Calculated properties

Ti₃V₂O₉ (space group C2/c, monoclinic) by r²SCAN+U, Reuss's bound at 300 K → B_Reuss at room temperature at the r2SCAN+U level 211.0 GPa
Ca₃Mo₂O₇ (space group Cc, monoclinic) by r²SCAN+U, Reuss's bound at 300 K → B_Reuss at room temperature at the r2SCAN+U level 148.9 GPa
layered perovskite La₂Ti₂O₇ (space group P2₁, monoclinic) by r²SCAN+U, Reuss's bound at 300 K → B_Reuss at room temperature at the r2SCAN+U level 134.3 GPa
BaCu₂O₄ (space group C2/m, monoclinic) by r²SCAN+U, Reuss's bound at 300 K → B_Reuss at room temperature at the r2SCAN+U level 51.2 GPa